Calculated properties

Q: What does r²SCAN+rVV10 give for WMo₂Se₂S₄ (P3m1)?
A: The minimum Mo–S interatomic distance is 2.41 angstrom and the minimum W–Se interatomic distance is 2.51 angstrom.